First-principles data

Calculations on Hf2Ta2CN3 [Pmmm] with PBEsol (remark: without LO-TO splitting) yield a top optical phonon of 683 cm⁻¹. With PBEsol, we obtain for C38-type manganese aluminum germanide (uniaxial [001] strain of -1%) (remark: without LO-TO splitting) a top optical phonon of 346 cm⁻¹. With PBEsol, we obtain for TiCo2Ga [Fm-3m] (+4.5% biaxial strain in the (001) plane, other dimensions held) (remark: without LO-TO splitting) a top optical phonon of 247 cm⁻¹. With HSE12s, we obtain for Re₃SnGe₂ [P6/mmm, No. 191] (at the lattice parameters of Mn₃SnGe₂) (remark: doubtful: it relaxed to a cell whose proportions differ from the given one's by over 8%; without LO-TO splitting) a top optical phonon of 187 cm⁻¹.